crystal & system & theory & remark & binding energy to the surface (negative if bound) [eV] \\
\hline
H$_2$ coadsorbed with acac on Mo(110) (acac preadsorbed at 1.7 nm⁻²) & 1.75 nm² cell, acac: acetylacetonate & rev-vdW-DF2 & this method missed its lab check on clean surfaces; the search may have missed a lower arrangement of the layer & -0.43 \\